compound; space group; theory; result; measured
Cs2S4SiZn; Imm2; HSE06; energy of formation -1.2 eV/atom; -
potassium tin phosphide (KSnP); P-6m2; r2SCAN+rVV10; calculated band gap 1.0 eV; -
Bi2ThO3Se2; P4/nmm; r²SCAN; net moment 0.0 μB/atom; -
thallium protactinium fluoride (TlPaF6); R-3m; r²SCAN; volume 19 Å³/atom; -
chromium(II) orthosilicate (Cr2SiO4); I41/amd; r2SCAN+rVV10; energy of formation -2.4 eV/atom; -
titanium iron cobalt silicide (TiFeCo4Si2); I41/amd; r²SCAN; volume 11 Å³/atom; -
GeIn2P2; R3m; r²SCAN; energy of formation -0.3 eV/atom; -
lithium nickel carbide (LiNi3C); Pm-3m; r²SCAN; "density 6.28 g/cm³; energy above competing phases 36 meV/atom; cohesive energy 4.66 eV/atom; states at Fermi level 0.67 per eV per atom"; -
O4Pa2S; R-3m; HSE06; calculated band gap 3.5 eV; -
Cs-K-Nb-Sn compound Cs2KNbSn5; Cmcm; PBE; volume 41 Å³/atom; -
ytterbium(II) iodide (YbI2); Pnma; r2SCAN+rVV10; "density 6.79 g/cm³; energy above competing phases 135 meV/atom; cohesive energy 3.33 eV/atom"; YbI2 (hexagonal, P-3m1): density = 5.8 g/cm³
cobalt beryllium silicide (Co2Be7Si2); P3m1; PBE; calculated band gap 0.0 eV; -